At the BLYP level, GaInAsN (Pmm2) shows a calculated energy band gap of 0.00 eV.
According to PBE, La2YLuO6 (P3m1, #156) (uniaxial strain ∥ [0001]: +1%) (remark: doubtful) has a hole effective mass (harmonic mean over directions) of 1.221 m0.